Computed values

Formula  Case  Functional  Calculated bandgap energy (at the transition state) [eV]
wurtzite-structure Al0.75Sc0.25N with 8.33% of its cation sites occupied by Ga  (0001) film at -3% biaxial strain, one quasi-random Al32Sc12Ga4N48 cell, lowest unconstrained path found for polarization reversal in 48 formula units  HSE06 on r2SCAN+rVV10 geometries  4.50